First-principles data

When melt-quenched amorphous germanium niobium silicon oxide (Ge0.44Nb0.32Si0.24O2.16) is calculated with r²SCAN+rVV10 (remark: a learned potential made the glass; the cells have voids), the harmonic lattice specific heat C_V at 500 K is 0.646 J/(g K) and the harmonic lattice specific heat C_V at 600 K is 0.677 J/(g K).